{"formula": "Bi12BO20", "sg": "I23", "xc": "r2SCAN+rVV10", "crystal density [g/cc]": 9.54, "decomposition energy ΔE_d (compound minus competing phases) [meV per atom]": 36, "cohesive energy (E_coh) [eV per atom]": 4.25, "density of states at the Fermi level [per eV per atom]": 0.29}